First-principles data

1. Pt2SSe3, neutral S-on-Pt antisite (next to 1 S and 5 Se) in a sheet, 24-atom cell, from the pure elements: MS2 (remark: doubtful: it includes the strain energy of another functional's geometry) defect formation energy 2.63 eV
2. rubidium iridium telluride RbIrTe2 in R-3m, (11-20) facet, 10.3 Å thin film: SCAN (remark: doubtful: it includes the strain energy of another functional's geometry) surface energy 0.58 J/m²
3. ordered YSc1.5Ga0.5N3 (100) surface in C2/m, 6.9 Å thin film: HSE calculated smallest direct gap 1.764 eV
4. WPtCu intermetallic in P4/nmm, (100) facet, 4.1 Å thin film: r²SCAN work function 4.60 eV